First-principles data

| compound | symmetry | case | theory | density of states within about 0.4 eV of the Fermi level [states/eV per atom] |
|---|---|---|---|---|
| Y2TeS | P63/mmc | neutral Te interstitial, 32-atom cell | r2SCAN+SOC | 0.313 |
| Y2RuNi3Ga4 | P-4m2 | Al_Ga center (site 2 of 3), 1 out of 16 | HSE06 | 0.409 |